formula, symmetry, system, experiment, theory, remark, result
ScSbSe3, R3m, "substitutional F impurity at the Se site (F_{Se}), Wyck. 3a, frac. coords. 0 0 0.38", -, hybrid DFT (HSE06), -, E(+/-) - E_VBM 0.78 eV; E_CBM - E(+/-) 0.45 eV
Ga2AlSb3, I-4m2, "substitutional O impurity at the Sb site (O_{Sb}), Wyckoff 4f, x = 0, y = 0.5, z = 0.58", -, hybrid DFT (HSE06), further charges may be stable, E(+/-) - E_VBM 0.66 eV; E_CBM - E(+/-) 0.52 eV; E(-/2-) - E_VBM 1.07 eV; E_CBM - E(-/2-) 0.11 eV
In3PO4, P6_3, "substitutional F impurity at the O site (F_{O}), crystallographic site 6c, frac. coords. [0.13, 0.55, 0.62]", -, hybrid DFT (HSE06), -, E(+/-) - E_VBM 0.73 eV; E_CBM - E(+/-) 0.46 eV
β-silicon carbide, -, substitutional As impurity at the Si site (As_{Si}), "SiC (4H, P63mc): defect level below the conduction band = 67 meV, or 0.067 eV (for As, donor, hexagonal site, Hall effect)", hybrid DFT (HSE06), further charges may be stable, E(+/0) - E_VBM 2.19 eV